Q: What does PET-OMAD-S (machine-learned potential) give for ordered Hf0.75Zr0.25C (Pm-3m)?
A: The incompressibility is 223 GPa.

Task: estimate the PBEsol result for NbCu2Al intermetallic (P4mm).
Answer: incompressibility 160 GPa

Task: estimate the PET-OMat-S+D3(BJ) (machine-learned potential) result for Fe3RuGa12 intermetallic (Amm2).
Answer: incompressibility 114 GPa

Q: What does PBEsol give for Ni3RhAl6 intermetallic (Amm2)?
A: The incompressibility is 156 GPa.